Cs5HBr2F2 (C2/m, No. 12) by GGA-PBEsol (remark: doubtful) -> hole mass (harmonic mean over directions) 5.695 m_e
CdSiCl6 (R-3, No. 148) by DFT-LDA -> hole mass (harmonic mean over directions) 1.784 m_e
SrOBr (C2/m, No. 12) by r²SCAN+D3(BJ) (remark: doubtful) -> hole mass (harmonic mean over directions) 5.983 m_e
magnesium cadmium manganese telluride (MgCdMn4Te6) (P3m1, No. 156) by MS0 (remark: not the ground state) -> hole mass (harmonic mean over directions) 0.257 m_e, largest spin moment on one atom 4.509 μB
barium calcium zinc oxide (BaCa2ZnO4) (Cmmm, No. 65) by PBEsol+U -> hole mass (harmonic mean over directions) 0.857 m_e
potassium palladium sulfide (K2PdS2) (Cmc21, No. 36) by r²SCAN (remark: doubtful) -> hole mass (harmonic mean over directions) 1.576 m_e
In2Ga3AlP6 (P3m1) by r²SCAN -> hole mass (harmonic mean over directions) 0.314 m_e
GaBNAs (P-6m2, No. 187) by MS0 -> hole mass (harmonic mean over directions) 0.192 m_e